formula & symmetry & functional & remark & E$_{mix}$ (ref. La$_2$Pt$_6$Zn and La$_2$Ir$_6$Zn, both P-3m1) [meV/atom] \\
\hline
La$_2$Ir$_2$Pt$_4$Zn & No. 12 & vdW-DF-cx & doubtful: it includes the strain energy of another functional's geometry & 54.96 \\